Computed values

| crystal | symmetry | system | method | result |
|---|---|---|---|---|
| Zr5Ge4 | P63/mcm, #193 | Ti on the Zr site (7-fold site), 1 in 20 | HSE06 | density of states within about 0.4 eV of the Fermi level 0.398 states/eV per atom |
| wolframite InTaO4 | - | Lu on the Ta site, 1 in 4 | r2SCAN | net spin moment of the cell 2 μB; largest spin moment on one atom 0.590 μB |